Computed values

GeSb4Se4 (space group P-3m1) was studied in r2SCAN+D4, where its ΔEf equals -0.2 eV/atom. Within DFT-PBEsol, RhGa6MnCo4Sr12As6O18 (space group C222) is found to have a ΔEf of -2.0 eV/atom. Fe2SBr2 (space group Ibam) was studied in r2SCAN+rVV10, where its ΔEf equals -0.6 eV/atom. ZrNiCu2 (space group C2) was studied in DFT-r2SCAN, where its ΔEf equals -0.2 eV/atom. Sn2O4Se (space group Cm) was studied in r2SCAN+rVV10, where its ΔEf equals -1.6 eV/atom. Within DFT-r2SCAN, In2ScN3 (space group Cm) is found to have a ΔEf of -0.7 eV/atom. Within DFT-r2SCAN, CuRuFeMnTi2 (space group P4/nmm) is found to have a ΔEf of -0.4 eV/atom. Within DFT-r2SCAN, IrSr3O5 (space group P2_1) is found to have a ΔEf of -2.3 eV/atom. Within r2SCAN+rVV10, ZnSi2Bi2 (space group R-3m) is found to have a ΔEf of 0.2 eV/atom. Mn2Zn6As2Te5 (space group P4_2/nmc) was studied in r2SCAN+rVV10, where its ΔEf equals -0.5 eV/atom. Within DFT-r2SCAN, Cu2TiO4 (space group P-1) is found to have a ΔEf of -1.8 eV/atom. Zn3Co2Sb4 (space group P2_1) was studied in r2SCAN+rVV10, where its ΔEf equals 0.0 eV/atom.